Computed values

Formula, System, Method, Remark, Result
bare (001) surface of C54-TiSi2, "surface Ti atom (bonded to 7 Si, and to F and N of the adsorbate; 0.1 Å above the adsorbate-free surface's top heavy atom) beside reacted NF3 (split into N (on Si and Ti), F (on Si) and 2 × F (on Ti)), coverage 0.64 per nm²", RPBE ΔSCF on r²SCAN+rVV10 geometries, "its lab check passed, but had no case like this; the thin slab distorts; the surface is metastable, as it has a lower form; its calibration, in a metal, may not carry over; other products may be lower", "E_B(Ti 2p3/2) (E_F = 0, calibrated to one experimental line) 454.54 eV"
"TiN(111), with a full layer of O in the places of the next N", -, PBEsol ΔSCF on r²SCAN+rVV10 geometries, "its lab check passed, but had no case like this; an idealized termination; its calibration, in a metal, may not carry over", "bulk Ti 2p3/2 binding energy (interior line, referenced to the Fermi level, calibrated to one measured line) 454.76 eV"